Formula  Space group  Method  Formation energy [eV/atom]
monoclinic Hf2AsO2Cl  P21, no. 4  PBE  -2.24